Simulation summary

compound & symmetry & system & method & remark & result \\
\hline
Pb$_3$Cd$_3$SeTe$_5$ & Cm, no. 8 & - & DFT-LDA & doubtful: it includes the strain energy of another functional's geometry & enthalpy of formation -0.31 eV/atom \\
InSe & - & freestanding sheet & r2SCAN meta-GGA & - & lattice parameter along the a axis 4.036 Å; mean nearest-neighbour distance 2.651 Å; thickness between the outermost atoms 5.329 Å; minimum first-shell distance around In 2.651 Å; longest center-to-vertex distance in the In coordination polyhedron 2.797 Å \\
ZrSc2Pt3Hg3 & Amm2 & - & r2SCAN+D3(BJ) & - & mean atomic volume 18.9 Å³ per atom \\
La$_2$NiVO$_6$ & R$\bar{3}$, no. 148 & at 1.5 GPa & r2SCAN meta-GGA & - & lattice parameter along the a axis 5.530 Å; length of lattice vector c 13.27 Å; ρ 6.855 g cm⁻³; mean nearest-neighbour distance 2.027 Å; minimum first-shell distance around O 1.919 Å; longest center-to-vertex distance in the O coordination polyhedron 2.032 Å \\